Simulation summary

Mn4Co8ZnGaSn2 [P4/mmm]; DFT (r2SCAN); ρ: 8.90 g/cm3; signed distance to the hull of all other phases (positive above): 55 meV/atom; cohesive energy per atom: 3.95 eV/atom; total density of states (TDOS) at EF: 0.69 per eV per atom
Ba2BiAlTe5 [Pnma]; DFT (r2SCAN); ρ: 5.63 g/cm3; signed distance to the hull of all other phases (positive above): 0 meV/atom; cohesive energy per atom: 3.57 eV/atom
In2SnBi2 [C2/m]; r2SCAN+rVV10; ρ: 8.74 g/cm3; signed distance to the hull of all other phases (positive above): 124 meV/atom; cohesive energy per atom: 2.68 eV/atom; total density of states (TDOS) at EF: 0.42 per eV per atom
Co4Cr2O9 [P321]; DFT (r2SCAN); ρ: 6.08 g/cm3; signed distance to the hull of all other phases (positive above): 20 meV/atom; cohesive energy per atom: 5.11 eV/atom
MoReSi2 [P-6m2]; DFT (r2SCAN); ρ: 9.74 g/cm3; cohesive energy per atom: 5.84 eV/atom; total density of states (TDOS) at EF: 0.366 per eV per atom
LuMgScHfO6 [P21]; DFT (r2SCAN); ρ: 7.51 g/cm3; cohesive energy per atom: 6.94 eV/atom
wurtz-kesterite Ag2CdSnS4; DFT (r2SCAN); ρ: 4.84 g/cm3; signed distance to the hull of all other phases (positive above): -11 meV/atom; cohesive energy per atom: 3.20 eV/atom; vs expt.: Ag2CdSnS4 (orthorhombic, Cmc21): density 4.9521 g/cm³ (X-ray density)
Tm4As3S3 [P4mm]; DFT (r2SCAN); ρ: 7.78 g/cm3; signed distance to the hull of all other phases (positive above): 68 meV/atom; total density of states (TDOS) at EF: 0.13 per eV per atom
Si8Sb6As8Te9 [P312]; rev-vdW-DF2; ρ: 5.02 g/cm3; signed distance to the hull of all other phases (positive above): 23 meV/atom
NaW3Te3 [P63/m]; r2SCAN+rVV10; ρ: 9.22 g/cm3; signed distance to the hull of all other phases (positive above): 13 meV/atom; cohesive energy per atom: 5.12 eV/atom; total density of states (TDOS) at EF: 0.16 per eV per atom
TiBe2C2 [P-3m1]; DFT (r2SCAN); ρ: 3.67 g/cm3; signed distance to the hull of all other phases (positive above): 16 meV/atom; cohesive energy per atom: 6.05 eV/atom; total density of states (TDOS) at EF: 0.08 per eV per atom
PtIrO2 [R-3m]; SCAN; ρ: 14.20 g/cm3; total density of states (TDOS) at EF: 0.10 per eV per atom
ZrSn3O8 [Pmn21]; DFT (r2SCAN); ρ: 6.48 g/cm3; signed distance to the hull of all other phases (positive above): 18 meV/atom; cohesive energy per atom: 5.50 eV/atom
moncheite (platinum ditelluride); r2SCAN+D4; ρ: 9.91 g/cm3; signed distance to the hull of all other phases (positive above): -81 meV/atom; total density of states (TDOS) at EF: 0.40 per eV per atom; vs expt.: density 9.8 g/cm³ (CdI2 type, single crystal, slightly Pt-deficient, trace S, hydrostatic weighing)
La2Be2O5 [C2/c]; DFT (r2SCAN); ρ: 6.07 g/cm3; signed distance to the hull of all other phases (positive above): 10 meV/atom; cohesive energy per atom: 6.66 eV/atom; vs expt.: density 6.061 g/cm³ (monoclinic, single crystal, X-ray density, X-ray diffraction)
Zr3Ti2TaO [Fd-3m]; DFT (r2SCAN); ρ: 7.70 g/cm3; signed distance to the hull of all other phases (positive above): 80 meV/atom; cohesive energy per atom: 6.13 eV/atom; total density of states (TDOS) at EF: 1.13 per eV per atom